Simulation summary

GGA-PBE gives the neutral W vacancy (VW) in orthorhombic TaW in #65 (periodic cell with 32 atoms) a mean outward NN displacement Δr around the defect of -0.057 Å and a maximum host-atom displacement Δr_max of 0.096 Å.

GGA-PBEsol predicts that the neutral K vacancy (VK) in orthorhombic KCl in #71 (-1% biaxial strain in the (110) plane, 32-atom supercell) has a mean outward NN displacement Δr around the defect of 0.115 Å and a maximum host-atom displacement Δr_max of 0.125 Å.